crystal	symmetry	functional	calculated energy gap [eV]
HfAl$_2$	Fd-3m	r2SCAN	0.00
Cs$_2$CuSb	Cmcm	HSEsol	1.42
Li$_5$CuO$_2$(O$_2$)$_2$	C2/m	PBE	0.00
LiAgGa2Te4	I-4	HSE06	1.98